First-principles data

Formula & Symmetry & System & Theory & Remark & Result \\
\hline
carborundum & P63mc & Si-site In at the Si-core 30° partial (Shockley type, basal plane), 4H polytype, Burgers vector 1/3⟨1-100⟩, line along ⟨11-20⟩, glide plane (0001), core structure: glide set, with its core atoms paired along the line, one defect per 12.3 Å of line & r2SCAN meta-GGA & this method missed its lab check in Si & dislocation binding energy for a Fermi level 0.44 eV above the valence band maximum, positive if attractive 1.63 eV; dislocation binding energy for a Fermi level 2.44 eV above the valence band maximum, positive if attractive 0.76 eV \\
gallium monoarsenide & F-43m & interstitial Zn at the core of the 90° Shockley partial dislocation with As core atoms, Burgers vector 1/6⟨112⟩, line along ⟨110⟩, glide plane (111), core structure: glide set, with the double-period reconstruction, one defect per 16.0 Å of line & dielectric-dependent r2SCAN hybrid on r2SCAN geometries & the same calculation in r2SCAN missed its lab check in Si; the core shifts or is rebuilt, so it depends on the defects' spacing; includes the potential of a charged line, which depends on the cell & defect–dislocation binding energy at midgap E_F, q = -2 at the core and q = +2 in the bulk, positive for attraction 2.33 eV \\
copper & Fm-3m & S interstitial at the (1/2)⟨110⟩ dislocation of 60° character, b = 1/2⟨110⟩, ξ ∥ ⟨110⟩, (111) glide plane, defect repeated periodically every 7.6 Å along the line & r2SCAN on PBEsol geometries & this method missed its lab check & defect–dislocation binding energy, positive for attraction 1.49 eV \\
elemental silicon & Fd-3m & carbon replacing silicon at the Shockley partial of 30° character, Burgers vector 1/6⟨112⟩, line along ⟨110⟩, glide plane (111), core structure: glide set, with its core atoms paired along the line, one defect per 15.4 Å of line & HSE06 on r2SCAN geometries & the same calculation in r2SCAN missed its lab check & segregation energy to the dislocation for charge state 0, sign chosen so that positive means attraction 0.66 eV \\
gallium mononitride & P63mc & Ni_i at the ⟨c⟩ screw threading dislocation core, [0001] Burgers vector, [0001] line, energetically preferred core among those found, defect–defect distance along the line 10.4 Å & HSE06 on r2SCAN geometries & the same calculation in r2SCAN missed its lab check in Si & segregation energy to the dislocation for charge state +1, sign chosen so that positive means attraction 3.45 eV; segregation energy to the dislocation for charge state 0, sign chosen so that positive means attraction 4.09 eV \\
germanium & Fd-3m & V_Ge at a 30° Shockley partial, Burgers vector 1/6⟨112⟩, line along ⟨110⟩, glide plane (111), core structure: glide set, with its core atoms paired along the line, one defect per 16.1 Å of line & dielectric-dependent r2SCAN hybrid on r2SCAN geometries & the same calculation in r2SCAN missed its lab check in Si; an electronic state is unsure & defect–dislocation binding energy at midgap E_F, q = -1 at the core and q = -2 in the bulk, positive for attraction 1.33 eV \\
W & Im-3m & Sn on W's site at the 1/2⟨111⟩ 71° mixed dislocation, Burgers vector 1/2⟨111⟩, line along ⟨111⟩, glide plane (110), one defect per 8.2 Å of line & r2SCAN on PBEsol geometries & this method missed its lab check & defect–dislocation binding energy, positive for attraction 1.31 eV \\